Bi2FeO6 in P321; r2SCAN+U; number of electrons in occupied 6s states per Bi atom 1.3; Bi 6s-band center vs. EF (occupied states) -9.45 eV; number of electrons in occupied 6p states per Bi atom 1.1; Bi 6p-band center vs. EF (occupied states) -4.90 eV; number of electrons in occupied 3d states per Fe atom 5.6; Fe 3d-band center vs. EF (occupied states) -6.26 eV
La4SnBi2Te in I-4m2; r2SCAN+rVV10; number of electrons in occupied 5p states per Sn atom 3.0; Sn 5p-band center vs. EF (occupied states) -0.98 eV; number of electrons in occupied 6s states per Bi atom 1.6; Bi 6s-band center vs. EF (occupied states) -10.37 eV; number of electrons in occupied 6p states per Bi atom 3.7; Bi 6p-band center vs. EF (occupied states) -1.85 eV